Formula, Space group, System, Method, Remark, Result
bixbyite In2O3, Ia-3, "Ir incorporated on the In sublattice, on the In site with 6 O neighbours at a mean 2.18 Å, net spin 3 μB at charge +3 and 2 μB at charge +2", HISS, "the carrier changes its orbital on the way; such barriers missed their lab check, and real ones can be far lower", electron capture barrier from Marcus theory (initial charge state +3) 1.51 eV
rock-salt MgO, -, "C incorporated on the O sublattice, net spin 1 μB at charge -1 and 0 μB at charge -2", DD-r2SCAN, "from an extrapolated curve; such barriers missed their lab check, and real ones can be far lower", electron capture barrier from Marcus theory (initial charge state -1) 0.32 eV
cubic Y2O3, -, "Ni incorporated on the Y sublattice, on the Y site with 6 O neighbours at a mean 2.28 Å, net spin 2 μB at charge -1 and 1 μB at charge -2, in a metastable form at charge -2", HSE, "a real capture probably passes through an excited state; one vibration describes it poorly; from an extrapolated curve; such barriers missed their lab check, and real ones can be far lower", electron capture barrier from Marcus theory (initial charge state -1) 0.12 eV
w-AlN, -, "pair made of Ca incorporated on the Al sublattice and a N vacancy defect, net spin 1 μB at charge +1 and 0 μB at charge 0", DD-r2SCAN, "such barriers missed their lab check, and real ones can be far lower", electron capture barrier from Marcus theory (initial charge state +1) 1.76 eV; Marcus barrier for valence-band hole capture by the 0 charge state 0.21 eV
monoclinic ZrO2, P21/c, "Cd on Zr's site, net spin 1 μB at charge +1 and 0 μB at charge 0", DD-r2SCAN, "the same atoms are lower as another defect; the carrier changes its orbital on the way; the host also self-traps holes; such barriers missed their lab check, and real ones can be far lower", Marcus barrier for valence-band hole capture by the 0 charge state 0.00 eV
Si-I, -, "pair made of a substitutional Zn dopant and a Cr interstitial, net spin 3 μB at charge +1 and 4 μB at charge 0", HISS, "such barriers missed their lab check, and real ones can be far lower", "electron capture barrier from Marcus theory (initial charge state +1) 1.37 eV; classical activation energy for hole capture at charge 0, from the CC diagram 0.35 eV; Marcus barrier for valence-band hole capture by the 0 charge state 0.28 eV"
α-quartz SiO2, P3221, "C on Si's site next to a vacancy of O, net spin 0 μB at charge -2 and 1 μB at charge -3, in a metastable form at charge -2", HISS, "it has rearranged away from the named sites; an unsure charge correction; other motions may carry the capture; one vibration describes it poorly; from an extrapolated curve; such barriers missed their lab check, and real ones can be far lower", Marcus barrier for valence-band hole capture by the -3 charge state 1.48 eV
ordered Hf0.5Zr0.5O2, Pc, "pair made of Al incorporated on the Zr sublattice and a H interstitial, net spin 0 μB at charge 0 and 1 μB at charge -1", HISS, "one charge is never the lowest (negative U); from an extrapolated curve; such barriers missed their lab check, and real ones can be far lower", electron capture barrier from Marcus theory (initial charge state 0) 0.09 eV